formula, symmetry, theory, remark, formation energy per atom [eV/atom], observed
tetragonal Cr3Pt12Al, P4/mmm, optB88-vdW, doubtful: it includes the strain energy of another functional's geometry, -0.32, -
rhombohedral Ba4Zn2Al, R-3m, DFT (PBEsol), -, -0.07, -
hexagonal PuSb (plutonium antimonide), P63/mmc, DFT (PBEsol), doubtful, -0.60, PuSb (Fm-3m): formation enthalpy -150 kJ/mol (298 K)
monoclinic Te2AsPCl2, Cm, PBEsol+D3(BJ), doubtful: it includes the strain energy of another functional's geometry, -0.29, -
tetragonal Ta3Mo4, I4/mmm, r2SCAN-L, doubtful: it includes the strain energy of another functional's geometry, -0.19, -
orthorhombic CaMgTa4O10, Amm2, r2SCAN+rVV10, doubtful: it includes the strain energy of another functional's geometry, -2.72, -
ZnPb2SnTe4, P2/m, DFT (PBEsol), -, -0.26, -
BiFeO3, P4mm, DFT (LDA), doubtful: it includes the strain energy of another functional's geometry, -1.52, -
monoclinic Mg2HgO3, P2/m, DFT (r2SCAN), -, -1.92, -
orthorhombic SnC (tin monocarbide), Imm2, r2SCAN+rVV10, doubtful: it relaxed to a cell whose proportions differ from the given one's by over 8%, 1.44, -
orthorhombic UAs2 (uranium diarsenide), Pnma, AM05, doubtful: it includes the strain energy of another functional's geometry, -0.50, UAs2 (P4/nmm): formation enthalpy -251 kJ/mol (298 K)
rhombohedral ordered YTe0.5S0.5, R-3m, PET-MAD-S 1.6 (machine-learned potential), -, -1.93, -
orthorhombic Mo2NbVSe8, Pmm2, DFT (LDA), doubtful: it includes the strain energy of another functional's geometry, -0.73, -
ZrTiAg8, C2/m, DFT (r2SCAN), -, 0.02, -
Sc2AlSe, R3m, DFT (PBEsol), -, -0.90, -
hexagonal CeNiCd, P-62m, DFT (PBEsol), -, -0.25, -